r2SCAN gives NOY2 (R-3m, rhombohedral) a density ρ of 6.08 g/cm3, an energy relative to the most stable decomposition products of 27 meV per atom, a cohesive energy per atom of 6.56 eV atom⁻¹ and a total density of states (TDOS) at EF of 0.25 per eV per atom. strained cells' stresses (r²SCAN) predicts that Lu2O6U (P321, trigonal) (temperature: 900, bands: hse06, carriers: electrons, doping: 19) has a longitudinal elastic modulus (AMSET input) of 206 GPa. r2SCAN gives AlB2-type B2Ta a photon-energy span of the hyperbolic band of 0.00 eV, a chroma in the L*a*b* color space of 1, a CIELAB lightness of 86, a redness (a*) of 1, a color coordinate b* of 0.2 and an intermediate-to-maximum principal plasma frequency ratio of 0.96. r2SCAN gives DyCuSn (P63mc) (wavelength: 231, thickness: 10) a minimum plasma frequency over polarization directions of 1.34 eV, an intermediate-to-maximum principal plasma frequency ratio of 1, a reflectance at 231 nm of 51 %, a negative of the ratio of the real to the imaginary part of the permittivity at 231 nm of 0.47, a CIELAB lightness of 80 and a redness (a*) of -1. Boltzmann equation in r²SCAN+rVV10 gives Bi4STe5 (Cm, monoclinic) an off-diagonal share of the lattice thermal conductivity at room temperature from r2SCAN Boltzmann transport of 11.65 %, a r2SCAN Boltzmann-transport lattice thermal conductivity anisotropy (highest/lowest direction) at room temperature of 3.24, a lowest principal lattice thermal conductivity at room temperature from the phonon Boltzmann equation with r2SCAN force constants of 0.44 W m⁻¹ K⁻¹, a mean ratio of phonon line width to phonon frequency at room temperature (DFT-BTE, r2SCAN) of 3.49 % and an orientation-averaged phonon thermal conductivity at room temperature from r²SCAN Boltzmann transport calculations of 1.07 W m⁻¹ K⁻¹. Meep, on r²SCAN gives Pt2Ti (I4/mmm, tetragonal) a wire-grid PER at 365 nm of 39.7 dB and a transmittance of the wire-grid polariser at a wavelength of 365 nm of 68 %. HSE06 predicts that Ag2HgSe4Sn (I-4, tetragonal) has a computed electronic band gap of 0.43 eV. r2SCAN predicts that spinel Al2CdO4(331) (remark: may be polar) has a specific surface energy of 1.62 J/m^2. r2SCAN predicts that CaLaCoNbO6 (Pc) has a ΔEf of -2.94 eV atom⁻¹. HSE06 gives AsNbO5 (P4/n, tetragonal) (carriers: holes) a smallest principal hole effective mass (HSE06) of 1.70 mₑ, a largest principal hole effective mass (HSE06) of 4.58 mₑ, an assured HSE06 hole DOS effective mass of 7.38 mₑ, a p-type Fermi surface complexity factor calculated with the HSE06 hybrid functional of 4.9, an assured HSE06 complexity factor for holes of 4.9 and a min[E_VB1(k) − E_VB2(k)] for the top two valence bands near the VBM (HSE06) of 0.00 eV. HSE06 predicts that Cr4S8Si (F-43m, cubic) has a computed electronic band gap of 1.77 eV. Boltzmann equation in the hybrid HSE06 gives Al2Ca2O5 (Ima2, orthorhombic) a fractional contribution of the wave-like channel to κph at room temperature (BTE, HSE06 force constants) of 17.11 %, an anisotropy factor κ_lat(max)/κ_lat(min) at room temperature from the BTE with the HSE06 hybrid functional of 1.34, a HSE06 lattice thermal conductivity along the least conductive direction at room temperature of 4.52 W m⁻¹ K⁻¹, a mean frequency-normalised phonon linewidth at room temperature from HSE06 Boltzmann transport of 3.67 % and a direction-averaged lattice thermal conductivity κ_lat at room temperature from the HSE06 phonon BTE of 5.29 W m⁻¹ K⁻¹.